DFT results

formula; space group; case; method; remark; result; expt.
Ru6Ag6CuNi3; Fmm2; -; PET-OMat-S (machine-learned potential); -; average volume per atom 14.5 A^3/atom; -
SrHSeBr; P63mc, hexagonal; -; N12; -; "elastic stiffness constant C13 15.23 GPa; elastic stiffness constant C33 17.10 GPa; elastic stiffness constant C44 10.89 GPa; ν_VRH 0.422"; -
FePd4; I4/m; spins parallel; DFT-LDA; -; net spin moment 0.88 μB per atom; -
PbInZn4Si2As8; Amm2, orthorhombic; -; r2SCAN meta-GGA; -; "length of lattice vector a 8.109 Å; lattice parameter b 8.140 Å; lattice parameter c 11.39 Å; crystallographic density Dx 5.472 g/cm^3; nearest-neighbor distance averaged over all atoms 2.423 Å; shortest In–neighbor distance in the first coordination shell 2.634 Å"; -
CoZrGe; Pnma, orthorhombic; -1% uniaxial strain along [010]; PET-OMAD-S (machine-learned potential); -; average volume per atom 15.0 A^3/atom; -
ZrSc5AlAs2; Amm2; -; HSE06 hybrid DFT; -; average volume per atom 20.8 A^3/atom; -
WAl8; I4/mmm; +1% biaxial strain in the (001) plane; DFT-LDA; -; "density of electronic states g(E) within roughly 0.2 eV on either side of the Fermi level 0.478 states/eV per atom; E(ε) − E(0) 1.690 meV per atom; half-trace of the in-plane stress tensor (compression negative) 1.623 GPa"; -
β-cristobalite silica; Fd-3m, cubic; -; DFT-LDA; -; calculated electronic band gap 5.33 eV; SiO2 (phase not stated): band gap = 9.0 eV (indirect)
B2 PdAl; Pm-3m; +0.8% biaxial strain in the (001) plane; LAK; doubtful: the k-mesh, or the interpolation on it, may be too coarse; "E(ε) − E(0) 0.219 meV per atom; half-trace of the in-plane stress tensor (compression negative) 0.485 GPa"; -
V3CoNi3Si5; R3m; -; MACE-MPA-0 (machine-learned potential); -; wavenumber of the lowest-lying optical phonon at the Brillouin zone centre (negative if imaginary) 63.34 cm^-1; -
Au3Ti; Pm-3m, cubic; -; EAM (force field); -; "longitudinal sound velocity vl (polycrystalline) 3.402 km/s; vt (polycrystal) 1.277 km/s; Debye temperature derived from elastic moduli 166.2 K"; -
Tl3ZnAsSe4; P1, triclinic; -; DFT (PBEsol); -; formation energy -0.20 eV per atom; -
BiYRbH; R3m, rhombohedral; -; HSE12s; doubtful; electron effective mass m* 1.47 m_e; -
WAs2; C2/m; -; r2SCAN+rVV10; -; average volume per atom 16.2 A^3/atom; -
ordered Cs0.25Rb0.75GdS2; R-3m, rhombohedral; on the lattice of CsRb3Gd4Se8; HSE12; -; compression modulus 25 GPa; -
ordered Zr0.75Ti0.25O2; P-43m, cubic; +2.4% biaxial strain in the (001) plane, other dimensions held; r2SCAN meta-GGA; -; "E(ε) − E(0) 18.97 meV per atom; half-trace of the in-plane stress tensor (compression negative) 11.36 GPa"; -
Rh5Al3; Cmmm; -; v2-sregTM; -; density of electronic states g(E) within roughly 0.2 eV on either side of the Fermi level 0.545 states/eV per atom; -
Mo3TiSe4Te4; Pm; -; HSE06 hybrid DFT; doubtful: it includes the strain energy of another functional's geometry; formation energy -0.59 eV per atom; -
LuAgRb2F6; Fm-3m, cubic; -; PET-MAD-S 1.6 (machine-learned potential); -; formation energy -3.21 eV per atom; -
delta-dinickel silicide; -; -0.75% biaxial strain in the (100) plane; r2SCAN meta-GGA; -; "maximum first-shell bond length around silicon 2.749 Å; relative change in the (100) interplanar spacing 1.072 %"; -
Ca2Sr2Sb2Se; I4/mmm, tetragonal; -; rSCAN; -; average volume per atom 35.0 A^3/atom; -
GaHg5Mn2; Pbam, orthorhombic; -; MS0; not the ground state; net spin moment 0.00 μB per atom; -
Sn3NiAg2La3; P-62m, hexagonal; -; DFT (PBEsol); -; formation energy -0.59 eV per atom; -
HgCu2SiSSe3; Cm, monoclinic; -; r2SCAN meta-GGA; -; "photon energy at which the absorption coefficient reaches 10 μm⁻¹ 1.639 eV; reflectance R at λ = 589 nm 28.02 %; 589 nm refractive index 3.019; extinction coefficient at 589 nm 0.790; 193 nm refractive index 2.228; extinction coefficient at 193 nm 1.722"; -